[r2SCAN meta-GGA] La6BiSb3Te2 (P-1), K substituting for La (next to 1 Bi, 3 Sb and 2 Te), 1 in 18: lattice constant a = 4.653 Å, lattice constant b = 9.309 Å, lattice constant c = 10.41 Å, mean distance from the doped site to its 6 nearest neighbours = 3.388 Å, change in volume per atom = 1.105 %
[AM05] LiMnSb (P4/nmm), neutral vacant Sb site (VSb), calculated in a cell of 24 atoms (remark: doubtful): net spin moment of the cell = 0.251 μB, largest spin moment on one atom = 4.081 μB